1. HfZrO4 (Pc), Ti on Hf's site next to interstitial H, polar orthorhombic phase, Hf and Zr in alternate (001) planes, charge -3, C1 symmetry: DFT (r2SCAN) length of the defect's H-Zr bond 1.959 Å, net μ_spin 2 μ_B